DFT results

tetragonal Mg2 Nb1 Sc2 [I4/mmm, #139] | revTPSS | electronic density of states near the Fermi level (within about 0.2 eV): 0.968 states/eV per atom
monoclinic Cd5 S8 Zn3 [Pm, #6] | PBEsol | formation energy per atom: -0.68 eV per atom
trigonal C3 Cr1 Si1 Ti1 [P3m1, #156], on the lattice of WTiSiC3 | LAK | net magnetic moment μ: 0.33 μ_B/atom
hexagonal B1 Pt4 U1 [P6/mmm, #191], +1.5% biaxial strain in the (11-20) plane, other dimensions held | HSE06 | computed bandgap energy: 0.00 eV
rhombohedral Ag2 F3 [R-3c, #167], started as R-3 | PET-MAD-S 1.6 (machine-learned potential) | volume per atom: 14.5 Å³ per atom
orthorhombic Al1 Cu1 Zr1 [Imma, #74] | HSE06 | net magnetic moment μ: 0.39 μ_B/atom
Cd2ZnS3 [Cc] | PBEsol | volume per atom: 22.8 Å³ per atom
triclinic C14H12Ag2F6N4O4 [P-1, #2] | r2SCAN+rVV10 | formation energy per atom: -0.59 eV per atom
tetragonal Cl3 Cu1 Rb2 [I4/mmm, #139] | r²SCAN | m_e*: 0.46 m_0
C10H4Cl2N4S4 [P21/c] | r2SCAN+D3(BJ)-ATM | formation energy per atom: 0.07 eV per atom
hexagonal Co1 Ni1 Pd2 [P-6m2, #187] | PBEsol (remark: doubtful: two programs disagree under PBEsol) | formation energy per atom: 0.10 eV per atom
tetragonal Cu1 Mn7 N2 [P4/mmm, #123] | MACE-MPA-0 (machine-learned potential) | formation energy per atom: -0.21 eV per atom